Computed values

Task: estimate the LAK on r²SCAN geometries result for InGaZnO4 (R3m) with Se on 1.56% of the O sites (7.7×10²⁰ cm⁻³) (crystal with Ga and Zn in separate layers, periodic array of neutral dopants, site beside 1 Ga and 3 Zn, at the undoped r2SCAN lattice, site symmetry 3m, no spin-orbit coupling) (remark: not checked against measurements; another form is close in energy, and other methods may prefer it; the valence band edge is ill-defined).
Answer: calculated mean energy of the Se p level in the gap (above the valence band edge) 0.30 eV, calculated bottom of the Se p level in the gap (above the valence band edge) 0.14 eV, calculated top of the Se p level in the gap (above the valence band edge) 0.42 eV, filling of the Se p level in the gap 100 % and share on Se of the Se p level in the gap 32 %